DFT results

| compound | symmetry | case | theory | remark | result |
|---|---|---|---|---|---|
| Mo(110) + 14.3 S/nm² (adsorbed on the bare surface) | - | removal of one surface atom as MoS(g), A = 0.84 nm² per surface cell | rev-vdW-DF2//r2SCAN+rVV10 | not checked against measurements; a rebuilt layer, which a real surface needn't reach; an upper bound | E_rem, lowest value among the sites found, any ligands sourced from the surface 6.28 eV |
| reaction Rh(EtCp)(cod)* → Rh(cyclo[CCH2CH2CHCHCH2CH2CH])(EtCp)* + H* on Rh(211) | - | cod: 1,5-cyclooctadiene | RPBE//rev-vdW-DF2 | this method puts whole depositions too far uphill | energy of reaction with all species adsorbed separately -1.16 eV |
| amorphous In-Zn-O with In:Zn = 2:1 | - | O atom (neighbours Zn at 2.03 Å (which has 4 O), In at 2.16 Å (5 O), In at 2.21 Å (5 O), In at 2.47 Å (6 O); 2.4 Å from the defect) at interstitial H (charge -1; as H on metal; nearest metals In at 1.8 Å, In at 1.9 Å, Zn at 2.9 Å, In at 3.0 Å and Zn at 3.4 Å) | r2SCAN ΔSCF | not checked against measurements; a learned potential made the glass; usually not the lowest form at this charge; without the cell's charged background, about 0.2 eV higher per unit of positive charge | O 1s core-level binding energy shift relative to the O average in the defect-free film -0.11 eV |
| OH-terminated amorphous SiO2 (4.1 OH nm⁻²) | - | reaction O-H* + Si2H6 → O-SiH3* + SiH4, slab cell with a surface area of 1.45 nm² | HSE06-D3(BJ)//r2SCAN+rVV10 | not checked against measurements; one patch of a glass that a learned potential made; the slab has a lower form | energy of the separated products relative to the separated reactants -1.07 eV |
| EtSH adsorbed on bare cubic TaN(100), distorted | - | molecular adsorbate, areal density 0.65 nm⁻² | rev-vdW-DF2 | the same calculation in r2SCAN+rVV10 missed its lab check; the thin slab distorts; the surface is metastable, as it has a lower form | binding energy to the surface (negative if bound) -1.09 eV |
| amorphous In-Ga-Zn oxide (In:Ga:Zn = 1:1:4) | - | O atom (bonded to 1 In and 3 Zn; 3.12 Å from the defect) at an O vacancy (charge 0; the missing O was bonded to 4 Zn; nearest metals Zn at 1.7 Å, Zn at 1.8 Å, Zn at 2.0 Å, Zn at 2.1 Å and Zn at 2.8 Å) | LAK on r2SCAN geometries | such values missed their lab check; a learned potential made the glass | ¹⁷O C_Q -2.76 MHz |
| cubic TiN | Fm-3m | unsupported nanowire of diameter 0.49 nm with its axis along [110], made, 6-atom Ti3N3 repeat unit | r2SCAN | - | broken-bond fraction of the ideal bulk-truncated structure (bulk bonds ≤ 2.54 Å) 39 %; fraction of undercoordinated atoms in the ideal bulk-cut structure 100 % |
| clean tungsten (110) surface | - | methoxo(methyl)bis(methylcyclopentadienyl)hafnium adsorbed on a full inhibitor layer of bis(dimethylamino)dimethylsilane (bound by SiMe2(NMe2)2 → SiC4H12N* + C2H6N*; 1.3 per nm²), less one molecule per cell,, slab cell with a surface area of 1.48 nm² | transition-state theory on r2SCAN+rVV10 | not checked against measurements; with estimated vibrations | Arrhenius E_a for molecular desorption at 250 °C 2.13 eV; log₁₀ of the Arrhenius prefactor for desorption of the intact molecule, in s⁻¹, at 250 °C 22.1; log10[k_des,mol (s⁻¹)] at 150 °C -3.2; log10[k_des,mol (s⁻¹)] at 250 °C 1.6; log10[k_des,mol (s⁻¹)] at 350 °C 4.9 |
| reaction of HF with SiF2(NHSiH3)2 in water to give SiF3(NHSiH3) and SiH3(NH2) | - | 1 M in pure H2O, no dissociation, no explicit solvent waters | r2SCAN-D4/SMD//B3LYP-D4 | checked against only a few measurements; the continuum hydrates HF too weakly | Δ_rG(25 °C) -60.8 kJ/mol |
| the reaction Co(CH3C(O)CHC(CH2)O)(acac)* → Co(acac)* + CH3C(O)CHC(CH2)O* on Co(0001) | - | acac: acetylacetonate | rev-vdW-DF2 | this method missed its lab check; no saddle, and the path may rise further | activation energy along the proposed path, from the adsorbed reactant 0.75 eV |
| gas-phase dissociative electron attachment e⁻ + SiMe2F2 → SiMe2F + F⁻ | - | - | ωB97M-V//ωB97X-D3(BJ) | not checked against measurements | thermochemical onset at 0 K 3.72 eV |
| Al2O3 on the As-terminated In0.5Ga0.5As(001) surface | - | As atom (bonded to 2 Ga at 2.40 to 2.50 Å and 2 In at 2.64 to 2.72 Å; 3.2 Å from the defect's centre; 4.0 Å into the In0.5Ga0.5As from the interface) at O on As's site with added H (charge +2; 3.0 Å into the In0.5Ga0.5As from the interface) in a stack | PBEsol ΔSCF on HSE06 geometries | atoms' shifts narrowly missed their lab check; one small model of the interface; the alloy is an ordered stand-in | As 3d core-level shift relative to the same atom in the defect-free structure 0.44 eV; initial-state contribution to the As 3d core-level shift relative to the same atom without the defect 0.48 eV; final-state relaxation contribution to the As 3d BE shift vs. the same atom with no defect -0.04 eV |
| the aqueous cleavage of the Zn-O bond of Zn(OH)(H2O)2-OGa(OH)2(H2O) (a cluster model of an oxide of In, Ga, Zn or Sn, such as IGZO or ITO) by acid hydrolysis with H3O⁺ | - | 3 further explicit waters, etchant at 1 mol/L, hydrolysis | ωB97M-V/SMD//B3LYP-D4 | this method missed its lab check; the change with temperature is unreliable; the metal has fewer neighbors than in many solids, so may react far more easily than its film; the metal may hold too few waters; ωB97M-V's barriers on metals are below measured ones; forms with a further bridge, which can be much lower, were left out | Δ‡G at 80 °C (greatest increase from the reactants or any preceding local minimum) 22.0 kJ/mol; base-10 logarithm of the per-bond Eyring rate in s⁻¹ at 80 °C and an etchant concentration of 1 mol L⁻¹ 9.6; Δ‡G at 160 °C (greatest increase from the reactants or any preceding local minimum) 23.5 kJ/mol; base-10 logarithm of the per-bond Eyring rate in s⁻¹ at 160 °C and an etchant concentration of 1 mol L⁻¹ 10.1 |
| loss of H⁻ from MoH5 on gas-phase electron attachment to leave neutral MoH4 | - | - | ωB97M-V//ωB97X-D3(BJ) | not checked against measurements | thermochemical onset at 0 K 1.31 eV |
| Si | - | tantalum interstitial defect, charge +2, spin 3/2, about Td symmetry, nucleus: Si with 4 Si at 2.35 to 2.36 Å, 4.54 Å from the atom with the most spin, mean of 12 alike | r2SCAN on HSE06 geometries | sensitive to the k-mesh; the isotropic part lacks core polarization | isotropic HFCC of ²⁹Si -2.43 MHz; anisotropic HF interaction constant b for ²⁹Si (defined by A∥ = a + 2b) 0.17 MHz |
| a Si dangling bond (backed by three N) near the interface of Si3N4 on the polar faces of Al0.25Ga0.75N | - | 1.0 Å into the amorphous Si3N4 from interface 2, the N face, (000-1), of Al0.25Ga0.75N against Si3N4, total charge 0, reaction: Si• + HF → Si-F + H | LC-ωPBE | one path at one site in one model; the released atom ends up bonded, not free; the start is hardly a minimum; not checked against measurements | energy of the initial state with respect to the neutral dangling bond plus free HF -0.38 eV |
| amorphous SiO2 with one OH group per six Si atoms (Si36O75H6 model) | - | one He atom, at one cell's lowest site, centred 3.2 Å from the nearest atom of the undisturbed glass, closest contacts He to O 3.20 Å and He to O 3.35 Å | r2SCAN+rVV10 | not checked against measurements; the glass is a bond-switching model | solution energy (relative to the free gas, negative if bound) -0.04 eV; vibrational zero-point contribution to the solution energy E_sol 0.01 eV |
| surface-bound TiF4 on aluminum-terminated Al3Ti(110) | - | - | detailed balance with unit sticking on RPBE//rev-vdW-DF2 | the same calculation in rev-vdW-DF2 missed its lab check on binding energies | common logarithm of the desorption rate coefficient k_des in s⁻¹ at 200 °C 5.1; common logarithm of the desorption rate coefficient k_des in s⁻¹ at 300 °C 7.2; common logarithm of the desorption rate coefficient k_des in s⁻¹ at 400 °C 8.7 |
| process CBrI2(g) + e⁻ → CI2(g) + Br⁺(g) + 2e⁻ | - | - | ωB97M-V//ωB97X-D3(BJ) | not checked against measurements | thermochemical onset at 0 K 14.16 eV |
| replacement of H2O in [ZrCl4(H2O)2] by Cl⁻ to form [ZrCl5(H2O)]⁻ in aqueous solution | - | - | ωB97M-V/SMD//B3LYP-D4 with 12 explicit outer waters plus a DLPNO-CCSD(T) correction found without them | the same calculation in ωB97M-V/SMD missed its lab check; the method's mean absolute error on like measurements is 2.3 log units | log stability constant (log₁₀ K) at 25 °C 0.5 |
| P-4m2 Si3Ge doped with 1.5×10²¹ cm⁻³ In (4.17% of the Si sites) | - | ordered alloy, periodic array of neutral dopants, site beside 2 Si and 2 Ge, at the undoped r2SCAN lattice, site symmetry mm2, no spin-orbit coupling | TASK on r2SCAN geometries | the same calculation in HSE06 missed its lab check; another form is close in energy, and other methods may prefer it | calculated doping-induced band gap change between the host-like band edges -0.211 eV |
| gas-phase ion-pair formation e⁻ + InCl3(NHMe2) → InCl3⁻ + HNMe2⁺ + e⁻ | - | - | B2GP-PLYP-D3(BJ)//ωB97X-D3(BJ) | not checked against measurements | thermochemical onset at 0 K 7.32 eV |
| Co(CH2CHCH2)(CO)* on Co/Si-terminated CoSi2(110) | - | - | rev-vdW-DF2 | - | net Bader charge of the adsorbate -0.83 e; ΔWF on adsorption, 1.21 nm² per adsorbate -0.32 eV; highest harmonic wavenumber of the adsorbate 3095 cm^-1 |
| Ta(NtBu)(NEt2)3 adsorbed on β-Si3N4(0001) with 6.0 F and 6.0 NH per nm² | - | molecular adsorbate, areal density 0.67 nm⁻² | rev-vdW-DF2//r2SCAN+rVV10 | not checked against measurements | binding energy to the surface (negative if bound) -0.75 eV |
| gaseous GeFBr2 | - | name: dibromofluorogermyl radical | ωB97M-V//ωB97X-D3(BJ) | - | Br 4p component of the MO emptied upon vertical ionization 42 %; Ge 4s component of the MO emptied upon vertical ionization 24 %; Ge 4p component of the MO emptied upon vertical ionization 23 %; F 2p component of the MO emptied upon vertical ionization 7 %; rms radius of the orbital vacated by ionization without geometry relaxation 2.0 Å |
| aqueous complexation reaction [AuCl2(H2O)2]⁺ + Cl⁻ = [AuCl3(H2O)]⁰ + H2O | - | - | DLPNO-CCSD(T)/CBS//B3LYP-D4 plus ωB97M-V/SMD solvation with no outer waters | the same calculation in ωB97M-V/SMD missed its lab check; the method's mean absolute error on like measurements is 9.5 log units | log stability constant (log₁₀ K) at 25 °C 20.6 |
| polar orthorhombic (Pca21) HfO2 with Gd on 6.25% of the cation sites and Nb on 6.25% of the cation sites | - | stress-free, one quasi-random Hf28Gd2Nb2O64 cell | PBEsol | not checked against measurements; 4f levels left out | calculated VBM–CBM gap (counting any defect levels) 3.12 eV |
| post-reaction complex in the gas-phase reaction of MoOF4 with Si(NH2)3 to give MoF4 and Si(O)(NH2)3 | - | doublet; second reactant: a molecular model of a K centre, which is a threefold Si with an unpaired electron; surface modeled: silicon nitride | ωB97X-D3(BJ) | - | Mo-O bond length (bond that breaks during the reaction) 1.85 Å; MBO(Mo–O) for the bond broken during the reaction 1.02; Si–O separation for the bond created by the reaction 1.66 Å; Mayer bond order for the silicon–oxygen bond established in the course of the reaction 1.04 |
| amorphous In-Zn-O with In:Zn = 1:1 | - | Zn atom (bonded to 4 O at 1.93 to 2.07 Å), defect-free quenched configuration #3 | HSE06 on r2SCAN geometries | such values missed their lab check; a learned potential made the glass | zinc-67 quadrupolar coupling C_Q 15.8 MHz |
| gas-phase reaction NbI3 → NbI2 + I | - | - | a collision-limit estimate on PBE0-D3(BJ) | not checked against measurements | upper-bound log10 k(p→∞) at 200 °C, with k in s⁻¹ -15.3; upper-bound log10 k(p→∞) at 300 °C, with k in s⁻¹ -9.8; upper-bound log10 k(p→∞) at 400 °C, with k in s⁻¹ -5.9 |
| NiAl | Pm-3m | Au migration by the vacancy mechanism, on Al's site, paired with a vacancy of Al, rich limits set by the pure elements or spontaneous vacancies, ignoring other compounds | PBEsol on r2SCAN geometries | the same calculation in r2SCAN missed its lab check; diffusion in real samples may be far faster | activation energy for diffusion including vacancy formation in the nickel-rich limit 3.23 eV; activation energy for diffusion including vacancy formation in the aluminum-rich limit 4.34 eV |
| low-density a-InGaZnO4 (ρ = 5.24 g/cm³) | - | O atom (bonded to 1 In and 2 Zn at 1.80 to 2.12 Å), defect-free quenched configuration #6 | HSE06 on r2SCAN geometries | such values missed their lab check; a learned potential made the glass; the sign means little, as η is near 1 | ¹⁷O C_Q 2.73 MHz |